## amorphous SiO2 with 4.1 OH per nm², etch step (*O)Si(OH)3 + H2O(g) → *OH + Si(OH)4(g) (H2O breaking the last Si-O back bond; once the site has reacted with 2 H2O), at the Si that starts bonded to O at 1.62, O at 1.63, O at 1.63 and O at 1.63 Å, whose 1.63 Å bond breaks, 1.45 nm² cell
HSE06-D3(BJ)//r2SCAN+rVV10 results
remark: r2SCAN+rVV10 missed its lab check on barriers; a higher saddle may lie on the way; one patch of a glass that a learned potential made; one site of one small amorphous model; the surface is metastable, as it has a lower form
ΔE‡ relative to the adsorbed reactants: 1.68 eV
E_TS (relative to separated reactants): 1.02 eV
ΔE‡_rev (adsorbed products → TS): 1.03 eV